CsB5O6(OH)4·2H2O in C2/c, #15 / r²SCAN+rVV10 / exfoliation energy without layer relaxation: 42.2 meV/Å² / basal spacing of the crystal: 6.00 Å / minimum interlayer atom–atom distance: 1.71 Å
C18H20Cu2I2N2O4S2 in P-1, #2 / r²SCAN+rVV10 / exfoliation energy without layer relaxation: 14.9 meV/Å² / basal spacing of the crystal: 5.55 Å / minimum interlayer atom–atom distance: 2.34 Å
C8H16B2CaN4 in Ccce, #68 / r²SCAN+rVV10 / exfoliation energy without layer relaxation: 26.7 meV/Å² / basal spacing of the crystal: 5.14 Å / minimum interlayer atom–atom distance: 2.23 Å
AgP2S6Sb in P-1, #2 / r²SCAN+rVV10 / exfoliation energy without layer relaxation: 19.7 meV/Å² / basal spacing of the crystal: 5.97 Å / minimum interlayer atom–atom distance: 3.39 Å